First-principles data

We ran r²SCAN0 on MgSiF6 (I4/m) and found that its net magnetic moment is 0.00 μB/atom. We ran r²SCAN on BiCrS3 (Pnma) (remark: the magnetic order is undecided) and found that its net magnetic moment is 0.60 μB/atom. When PbCl4 (R-3m) is calculated with GGA-PBE, the net magnetic moment is 0.00 μB/atom. When KSrTiNbO6 (Pmn21) is calculated with r²SCAN, the net magnetic moment is 0.00 μB/atom.